cubic YLu3Ni16Cd4 (P-43m) by r2SCAN → electronic density of states near the Fermi level (within about 0.4 eV) 0.792 states/eV per atom, mixing enthalpy with respect to F-43m YNi4Cd and F-43m LuNi4Cd 0.213 meV atom⁻¹
monoclinic HgAl2Ga2Sb4Te (Pm) by SevenNet-l3i5 (machine-learned potential) → mixing enthalpy with respect to R3m HgGa4Sb4Te and R3m HgAl4Sb4Te 0.036 meV atom⁻¹
tetragonal Nb2Cu(0 0 1) surface (P4/nmm), 9.0 Å film by PET-OMat-S (machine-learned potential) → surface energy σ 2.51 J m-2
hexagonal La3ZnAl3Si2(10-10) surface (P-62m), 18.7 Å film by r2SCAN → mean NN distance 2.808 Å, separation of the film's two opposite outermost atomic planes 17.77 Å, minimum distance between any two atoms 2.564 Å